Calculated properties

transition-state theory on HSE06-D3(BJ)//r²SCAN+rVV10 run on amorphous SiO2 with 4.1 OH/nm², bis(hexafluoroacetylacetonato)copper adsorbed, cell footprint 2.90 nm², gas pressure set to 10 Pa (remark: not checked against measurements; one patch of a glass that a learned potential made; the slab has a lower form) finished: log10 of the equilibrium fractional coverage by the intact molecule, ignoring reactions (250 °C) = -3.4
HSE06-D3(BJ)//r²SCAN+rVV10 run on amorphous Si3N4 with 4.3 NH2 and 4.3 NH per nm², reaction N-H* + MoCl5 → N-MoCl4* + HCl at a full inhibitor layer of butyltrihydroxysilane (bound by Si(nBu)(OH)3 + NH2* → SiC4H11O3* + NH3; 3.4 per nm²), 1.16 nm² cell (remark: not checked against measurements; a higher saddle may lie on the way; from a constrained structure, not a true saddle; its edge-sharing tetrahedra may be unusually reactive; one patch of a glass that a learned potential made; the slab has a lower form) finished: transition-state energy (relative to the separated reactants) = 2.09 eV, shift of the transition-state energy by the inhibitor (inhibited less uninhibited surface, each at its best site) = 3.36 eV
transition-state theory on optB88-vdW//r²SCAN+rVV10 run on Cu (111), bare, reaction [C4H9S]* + CoCp(CO)2 → C5H5* + [C4H9S]Co(CO)2 (CoCp(CO)2 = dicarbonyl(cyclopentadienyl)cobalt) at a full inhibitor layer of butanethiol (bound by BuSH → C4H9S* + ½ H2; 6.1 per nm²), cell footprint 1.48 nm², gas pressure set to 10 Pa (remark: not checked against measurements; an inhibitor lifts off the surface, over an unknown barrier; from a constrained structure, not a true saddle; its electronic state is in doubt; the final products' energy is unknown; with estimated vibrations) finished: log10 of the net rate per site in s⁻¹, ignoring competing reactions (150 °C) = -37.7, log10 of the net rate per site in s⁻¹, ignoring competing reactions (250 °C) = -30.7, log10 of the net rate per site in s⁻¹, ignoring competing reactions (350 °C) = -25.8
RPBE//r²SCAN+rVV10 run on bare cubic TaN(100), distorted, reaction BuSH → SBu* + H* (by S-H scission, with the H going to the surface's N; BuSH = butanethiol), 1.54 nm² cell (remark: not checked against measurements; a structure isn't fully relaxed; its electronic state is in doubt; the ideal slab's distortion is peculiar to this cell) finished: reaction energy (from the separated reactants to the adsorbed products) = 0.02 eV
rev-vdW-DF2//r²SCAN+rVV10 run on pristine (100) surface of TiN, reaction [C6H5S]* + Mo(CO)6 → [C6H5S]Mo(CO)5* + CO at a full inhibitor layer of benzenethiol (bound by PhSH → C6H5S* + ½ H2; 2.8 per nm²), supercell area of 1.78 nm² (remark: not checked against measurements) finished: reaction energy (from the separated reactants to the adsorbed products) = 0.20 eV
optB88-vdW//r²SCAN+rVV10 run on W (110), bare, reaction MoCl5 → MoCl5* (between the inhibitors) at a full inhibitor layer of butanethiol (bound by BuSH → C4H9S* + ½ H2; 6.1 per nm²), less one molecule per cell,, supercell area of 1.48 nm² (remark: not checked against measurements; the inhibitors move aside, over an unknown barrier; the reference layer relaxed to a lower form; the top may be a constrained point on the way into the layer) finished: transition-state energy (relative to the separated reactants) = -1.36 eV
transition-state theory on optB88-vdW//r²SCAN+rVV10 run on amorphous HfO2 with 6.7 OH per nm², carrying the product of Ru(tmm)(CO)3 → Ru(tmm)(CO)2* + CO, reaction Ru(tmm)(CO)2* + H2 → RuH(CO)2(tmm·H)* (and then RuC6H8O2 leaves to the gas), 1.19 nm² cell, gas at 10 Pa (remark: not checked against measurements; an upper limit; one patch of a glass that a learned potential made) finished: log10 of the net rate per site in s⁻¹, ignoring competing reactions (150 °C) = -3.4, log10 of the net rate per site in s⁻¹, ignoring competing reactions (250 °C) = -2.0, log10 of the net rate per site in s⁻¹, ignoring competing reactions (350 °C) = -1.0, log10 of the net rate per site in s⁻¹, ignoring competing reactions (450 °C) = -0.3
rev-vdW-DF2//r²SCAN+rVV10 run on Ru (0001), bare, reaction HfCl4 → HfCl3* + Cl* at a full inhibitor layer of 1-hexene (bound by BuCHCH2 → C6H11* + ½ H2; 4.4 per nm²), less one molecule per cell,, supercell area of 1.57 nm² (remark: not checked against measurements; the inhibitors move aside, over an unknown barrier) finished: reaction energy (from the separated reactants to the adsorbed products) = -0.93 eV
r²SCAN+rVV10 run on wurtzite CoO(0001) with 5.7 bridging OH per nm² (a model of native cobalt oxide), tricarbonyl(cycloheptatriene)molybdenum adsorbed, supercell area of 1.40 nm² (remark: not checked against measurements; includes a rearrangement of the surface; the adsorbed molecule has a nearly broken bond) finished: molecular adsorption energy (negative if bound) = -1.33 eV
transition-state theory on rev-vdW-DF2//r²SCAN+rVV10 run on non-crystalline RuO2 skin on Ru(0001) carrying 3.8 OH groups per nm² (native oxide of ruthenium, modelled), reaction [C4H9S]* + Hf(NMe2)4 → NMe2* + [C4H9S]Hf(NMe2)3 (Hf(NMe2)4 = tetrakis(dimethylamido)hafnium) at a full inhibitor layer of butanethiol (bound by BuSH + OH* → C4H9S* + H2O; 3.8 per nm²), cell footprint 1.57 nm², gas pressure set to 10 Pa (remark: not checked against measurements; from a constrained structure, not a true saddle; its electronic state is in doubt; one patch of a glass that a learned potential made; the separated products may be too high; with estimated vibrations) finished: log10 of the net rate per site in s⁻¹, ignoring competing reactions (150 °C) = -18.2, log10 of the net rate per site in s⁻¹, ignoring competing reactions (250 °C) = -15.7, log10 of the net rate per site in s⁻¹, ignoring competing reactions (350 °C) = -14.0